Calculated properties

## La3Sc (Pm-3m)
r2SCAN meta-GGA results
remark: doubtful
ΔH<sub>mix</sub> from the Fm-3m end members La and Sc: 7.819 meV per atom